Computed values

AsS (Fm-3m, cubic) by HSE06+D3(BJ) → average DOS within approximately ±0.2 eV of the Fermi level 0.549 states/eV per atom, average Fermi velocity 13.20 10⁵ m/s
In5Co4Fe (P4/mmm, tetragonal) by PBEsol → average DOS within approximately ±0.2 eV of the Fermi level 0.835 states/eV per atom, spin polarization ratio near the Fermi energy -12.39 %, highest spin moment of any atom 2.231 μB
WNb2HfC3 (R3m, rhombohedral), external pressure of 6 GPa by r2SCAN → average DOS within approximately ±0.2 eV of the Fermi level 0.352 states/eV per atom
NbCs2Br6 (C2/m, monoclinic) by r2SCAN → average DOS within approximately ±0.2 eV of the Fermi level 1.257 states/eV per atom